First-principles data

When Va_V in vanadium disilicide [#180] is calculated with PBEsol + transition-state theory with r2SCAN vibrations (remark: the same calculation in r2SCAN missed its lab check on diffusion in compounds; a lower path may exist), the log10(D_defect,c / cm² s⁻¹) at 300 °C is -42.7. When Al_Ti–V_Ti defect complex in Al2Ti [#65] (with the a axis shorter than b) is calculated with r2SCAN + transition-state theory with r2SCAN vibrations (remark: this method missed its lab check on diffusion in compounds; uses lower magnetic states in which it wasn't relaxed), the base-10 logarithm of the a-axis defect diffusivity in cm²/s at 300 °C is -22.6. When the Si adatom on the Si termination of C49-TiSi2(021) (ideal cut) is calculated with r2SCAN + transition-state theory with r2SCAN vibrations (remark: this method missed its lab check on pure metals' adatoms; another, rearranged cut of this plane is lower; this ideal face wouldn't be stable in equilibrium), the log10 D_defect (cm²/s) at 300 °C, ∥ [100] is -5.6. We ran r2SCAN + transition-state theory with r2SCAN vibrations on Lu on Si's site paired with one Si vacancy in LuSi [Cmcm] (remark: this method missed its lab check on diffusion in compounds) and found that its base-10 logarithm of the a-axis defect diffusivity in cm²/s at 300 °C is -31.3.